Simulation summary

crystal; space group; functional; energy of formation [eV/atom]
monoclinic VCrO4; No. 13; r2SCAN+U; -2.32